Computed values

At the r2SCAN meta-GGA level, orthorhombic Rb₇O₃F (Cmcm, no. 63) shows a compression modulus of 25 GPa.
According to r2SCAN meta-GGA, monoclinic Sc₂GeTe₄ (C2/m, no. 12) has a compression modulus of 37 GPa.